NiSc6Te2 (#189) | r²SCAN, with independent particles | film extinction coefficient at 365 nm: 2.17 | optical constant n of the film at a wavelength of 365 nm: 2.40
AlFO4Sr3 (#140) | HSE06 | magnetic moment: 0.00 μB/atom
Ti2Al3 (P4/m) | r2SCAN | r2SCAN λ⟨ω²⟩ with spin-orbit correction where applied: 246 meV² | ω_log (r2SCAN, with any SOC correction): 26.8 meV
BiO4Zr (#13) | r2SCAN | ΔHf: -2.34 eV atom⁻¹
cubic zinc telluride | r²SCAN+rVV10 | ΔHf: -0.53 eV atom⁻¹; vs expt.: formation enthalpy = -120 kJ/mol (cubic)
Cs2TiO3 (cesium metatitanate) (#63) | HSE06 (remark: without LO-TO splitting) | top zone-centre optical mode: 796 cm⁻¹
As2Mg2O8Sr (#148) | r2SCAN | incompressibility: 71 GPa
CaN2Zr (#166) | r2SCAN | largest principal value of the r2SCAN BTE lattice thermal conductivity tensor at room temperature: 14.70 W/(m K)
Co4GaMn3 (#123) | r2SCAN | crystal density: 8.54 g/cm3 | energy relative to competing phases: 45 meV per atom | cohesive energy: 4.09 eV atom⁻¹ | N(EF): 0.67 per eV per atom
Bi8Cu3La4 (#115) | r2SCAN | incompressibility: 60 GPa
BrN3Pr4 (#194) | r2SCAN | volume per atom: 20.1 A^3/atom
AlBiGe2 (#122) | r²SCAN+rVV10, harmonic | r2SCAN-calculated lowest optical vibrational frequency at Γ (minus sign for imaginary modes): 48 cm⁻¹ | ω_max(Γ) (r2SCAN, no LO-TO splitting): 367 cm⁻¹ | lowest r2SCAN vibrational frequency among modes that double the unit cell (negative for an imaginary mode): 37 cm⁻¹ | r²SCAN minimum phonon frequency (negative if imaginary, otherwise set to 0): 0 cm⁻¹ | upper limit of the r2SCAN phonon spectrum: 367 cm⁻¹ | average phonon frequency ⟨ω⟩ calculated with r2SCAN: 173 cm⁻¹